Computed values

formula; symmetry; case; method; remark; substitution energy [eV]
Ba2O6TiZr; Fm-3m; substitutional Sb impurity at the Zr site (Sb_Zr), 1 in 4; MACE-MPA-0 (machine-learned potential); -; 6.1
Sn3Si5Ge8; Pmm2; Ga substituting for Si (site 3 of 4), 1 in 10; LAK; doubtful: it includes the strain energy of another functional's geometry; -0.2
cubic O3SrTi; -; substitutional Ta impurity at the Ti site (Ta_Ti), 1 in 7; DFT-PBEsol; -; 0.6
hexagonal tungsten bronze-type AlF3; -; substitutional Pb impurity at the Al site (Pb_Al) (site 1 of 2), 1 in 6; PBEsol+D3(BJ); doubtful: it includes the strain energy of another functional's geometry; 7.5
ilmenite-type ZnGeO3; R-3; In substituting for Ge, 1 in 8; MACE-MPA-0+D3(BJ) (machine-learned potential); -; 1.9
Se8Sn3Ti; P-3m1; substitutional Sb impurity at the Sn site (Sb_Sn) (site 2 of 2), 1 in 9; DFT (LDA); -; 0.7
LiCuO; I4/mmm; Zn substituting for Li, 1 in 12; DFT-PBEsol; doubtful: it includes the strain energy of another functional's geometry; 2.9
Mg2ZnO3; C2/c; In substituting for Zn, 1 in 6; SevenNet-0 (machine-learned potential); -; 1.9
AlAsGa2N2; P3m1; substitutional Sn impurity at the Al site (Sn_Al), 1 in 4; PET-MAD-S 1.6 (machine-learned potential); -; 3.7
FeNi3; I4/mmm; substitutional Ga impurity at the Fe site (Ga_Fe), 1 in 8; DFT-PBEsol; -; -0.8
GaP; -; substitutional Te impurity at the P site (Te_P), 1 in 16; PBE+D3(BJ); -; 1.5
Ga3InTe4; P3m1; substitutional Pb impurity at the Ga site (Pb_Ga) (site 1 of 3), 1 in 12; DFT (LDA); doubtful: it includes the strain energy of another functional's geometry; 1.1
Al3Ga2Sb5; Cm; substitutional Ge impurity at the Sb site (Ge_Sb) (site 1 of 5), 1 in 15; PET-OMat-S (machine-learned potential); -; 0.5
GaSe; -; substitutional Zn impurity at the Ga site (Zn_Ga) in a sheet, 1 in 18; DFT-PBEsol; -; 1.0
MoSe2Te2W; P-6m2; substitutional Sb impurity at the Mo site (Sb_Mo), 1 in 4; DFT (r2SCAN); doubtful: it includes the strain energy of another functional's geometry; 3.4
ScInAl2O6; P-3m1; Cl substituting for O (site 2 of 3), 1 in 24; DFT (r2SCAN); -; 6.0
2H-CSi; -; substitutional B impurity at the C site (B_C), under +1.5% of biaxial strain in the (0001) plane, 1 in 18; DFT-PBE; doubtful; 2.1
Ga3InS2Se2; P3m1; substitutional As impurity at the Se site (As_Se) (site 1 of 2), 1 in 8; DFT-PBE; doubtful: it includes the strain energy of another functional's geometry; 1.6
Al2AsP; P-4m2; substitutional Ge impurity at the P site (Ge_P), 1 in 8; TPSS; doubtful: it includes the strain energy of another functional's geometry; 2.4
C5Si4Sn; R3m; substitutional Ga impurity at the Si site (Ga_Si) (site 4 of 4), 1 in 16; PET-OMat-S (machine-learned potential); -; 1.9
HgS2Zn; P6_3mc; substitutional Se impurity at the S site (Se_S) (next to 1 Hg and 3 Zn), 1 in 16; DFT-PBEsol; -; 0.1
Ti2Ta2Si3Ge; Pm; Ga substituting for Ge, 1 in 4; DFT (r2SCAN); -; -0.1
MoN; P6_3/mmc; substitutional P impurity at the N site (P_N), 1 in 16; DFT (LDA); doubtful: it includes the strain energy of another functional's geometry; 2.5
FeNiV6; Pm-3; substitutional Mn impurity at the Fe site (Mn_Fe), 1 in 4; revTPSS; doubtful: it includes the strain energy of another functional's geometry; 0.1
CNNbTa; Pm; substitutional Bi impurity at the Nb site (Bi_Nb) (site 3 of 3), 1 in 6; DFT-PBEsol; -; 6.6
CdSSeZn; P3m1; substitutional Cl impurity at the S site (Cl_S) (next to 3 Cd and 1 Zn), 1 in 8; MACE-MPA-0+D3(BJ) (machine-learned potential); -; 0.0
MoSe4W; P-6m2; substitutional Re impurity at the Mo site (Re_Mo), 1 in 4; DFT-PBE; doubtful: it includes the strain energy of another functional's geometry; 1.9
BaCaTi2O6; Pmm2; Pb substituting for Ca, 1 in 4; rev-vdW-DF2; doubtful: it includes the strain energy of another functional's geometry; 4.2
GaInSeTe; P3m1; substitutional Sb impurity at the Te site (Sb_Te) (next to 3 Ga), 1 in 8; DFT (LDA); doubtful: it includes the strain energy of another functional's geometry; 1.0
B2C2Y; P4/mbm; substitutional Sc impurity at the Y site (Sc_Y), 1 in 8; PET-OMAD-S (machine-learned potential); -; 0.6
In2Fe2CSe; P4mm; Sb substituting for Se, 1 in 4; DFT-PBE; doubtful: it includes the strain energy of another functional's geometry; 0.6
Ga4SSeTe2; P3m1; substitutional Si impurity at the Ga site (Si_Ga) (site 4 of 4), 1 in 16; PBE+D3(BJ); -; 1.3